First-principles data

rhombohedral Ce₃Pt₂ [R-3] by r2SCAN => D_calc 10.11 g/cm3, decomposition energy (negative if stable) 0 meV per atom, E_coh 5.63 eV/atom, N(EF) 1.25 per eV per atom
rhombohedral KLuS₂ [R-3m] by r²SCAN+rVV10 => D_calc 4.74 g/cm3, decomposition energy (negative if stable) -198 meV per atom, E_coh 5.06 eV/atom
cubic SrEuNb₂O₆ [Fm-3m] by r2SCAN => D_calc 6.59 g/cm3, decomposition energy (negative if stable) 18 meV per atom, E_coh 6.46 eV/atom, N(EF) 0.26 per eV per atom
rhombohedral KScS₂ [R-3m] by r²SCAN+rVV10 => D_calc 2.71 g/cm3, decomposition energy (negative if stable) -102 meV per atom, E_coh 4.88 eV/atom
cubic LiLa₂Mg [Fm-3m] by r2SCAN => D_calc 4.10 g/cm3, decomposition energy (negative if stable) 65 meV per atom, E_coh 2.79 eV/atom, N(EF) 1.13 per eV per atom
hexagonal AgCrSe₂ [P6₃mc] by r2SCAN => D_calc 6.23 g/cm3, decomposition energy (negative if stable) -9 meV per atom, E_coh 3.43 eV/atom
monoclinic RbAuCl₄ [C2/c] by r2SCAN => D_calc 3.94 g/cm3, decomposition energy (negative if stable) -96 meV per atom, E_coh 2.70 eV/atom [lab value: density = 4.02 g/cm³ (pycnometry)]
rhombohedral LaBO₃ [R3m] by r2SCAN => D_calc 5.37 g/cm3, E_coh 6.99 eV/atom [lab value: LaBO3 (high-temperature monoclinic, P21/m): density = 5.06 g/cm³ (directly measured density)]
MoF3 [R-3c] by r²SCAN+U => D_calc 4.47 g/cm3, decomposition energy (negative if stable) -287 meV per atom [lab value: density = 4.64 g/cm³ (VF3 type, rhombohedral, powder, directly observed density, not X-ray)]
BaAl2 [Fd-3m] by r²SCAN+rVV10 => D_calc 4.18 g/cm3, decomposition energy (negative if stable) 48 meV per atom, E_coh 3.50 eV/atom, N(EF) 0.52 per eV per atom
tetragonal Lu₄In₂O [I4/mmm] by r2SCAN => D_calc 9.67 g/cm3, E_coh 4.77 eV/atom, N(EF) 0.13 per eV per atom
hexagonal LuPt₂B [P6₂22] by PBE => D_calc 14.90 g/cm3, decomposition energy (negative if stable) -78 meV per atom, E_coh 6.36 eV/atom, N(EF) 0.20 per eV per atom
tetragonal Li₂EuGeS₄ [I-42m] by r2SCAN => D_calc 3.70 g/cm3, decomposition energy (negative if stable) -22 meV per atom, E_coh 4.04 eV/atom [lab value: density = 3.694 g/cm³ (tetragonal, 173 K, calculated from X-ray cell)]
triclinic P₄S₅I₂ [P1] by r²SCAN+D4 => D_calc 2.68 g/cm3
epsilon-Fe₅Al₈ by r2SCAN => D_calc 4.81 g/cm3, E_coh 4.21 eV/atom, N(EF) 0.39 per eV per atom
rhombohedral SiB₄CP₄ [R3m] by PBE => D_calc 2.98 g/cm3, E_coh 5.48 eV/atom, N(EF) 0.03 per eV per atom
MgFeMo2O8 [P1] by r²SCAN+U => D_calc 4.39 g/cm3, decomposition energy (negative if stable) 29 meV per atom
monoclinic K₅Na₇O₆ [C2] by r2SCAN => D_calc 2.44 g/cm3, decomposition energy (negative if stable) 54 meV per atom, E_coh 2.82 eV/atom
rhombohedral MgTiBr₄ [R-3m] by r²SCAN+rVV10 => D_calc 4.12 g/cm3, decomposition energy (negative if stable) 1 meV per atom, E_coh 3.65 eV/atom
Na2Mg(CO3)2 [R-3] by r2SCAN => D_calc 2.77 g/cm3, decomposition energy (negative if stable) -10 meV per atom, E_coh 5.32 eV/atom [lab value: density = 2.729 g/cm³ (288 K)]
monoclinic Cs₄Mn₃V₄O₁₅ [C2/m] by r²SCAN+U => D_calc 3.86 g/cm3, decomposition energy (negative if stable) 36 meV per atom
tetragonal HgNi₂O₄ [I4₁/a] by r²SCAN+U => D_calc 8.05 g/cm3, decomposition energy (negative if stable) 53 meV per atom
rock-salt ErS by PBEsol => D_calc 8.48 g/cm3, N(EF) 0.42 per eV per atom [lab value: density = 8.38 g/cm³]
monoclinic AlPuO₂(OH)₄·2H₂O [C2] by r²SCAN+rVV10 => D_calc 4.84 g/cm3, E_coh 4.45 eV/atom
tetragonal CsReCl₄ [P4/mmm] by r²SCAN+rVV10 => D_calc 3.33 g/cm3, decomposition energy (negative if stable) 108 meV per atom, E_coh 3.72 eV/atom
cubic Ti₄Sb₃ [I-43d] by PBE => D_calc 6.67 g/cm3, decomposition energy (negative if stable) 22 meV per atom, E_coh 4.64 eV/atom, N(EF) 0.97 per eV per atom
rhombohedral LiOsWO₆ [R3] by r2SCAN => D_calc 7.91 g/cm3, decomposition energy (negative if stable) 48 meV per atom, E_coh 5.69 eV/atom, N(EF) 0.15 per eV per atom
trigonal Lu₂H₂TeSe [P3m1] by vdW-DF-cx => D_calc 9.37 g/cm3, decomposition energy (negative if stable) 29 meV per atom
Hf2Al3C4 [P3m1] by r2SCAN => D_calc 7.61 g/cm3, decomposition energy (negative if stable) 35 meV per atom, E_coh 6.58 eV/atom, N(EF) 0.10 per eV per atom
monoclinic LiTaOF₄ [C2] by r²SCAN+rVV10 => D_calc 5.21 g/cm3, E_coh 5.73 eV/atom
Ti3Fe9Si4 [Cmmm] by r2SCAN => D_calc 7.09 g/cm3, E_coh 5.08 eV/atom, N(EF) 0.18 per eV per atom
orthorhombic Ca₅SiSb₂ [Pnma] by r²SCAN+rVV10 => D_calc 3.27 g/cm3, decomposition energy (negative if stable) 9 meV per atom, E_coh 3.68 eV/atom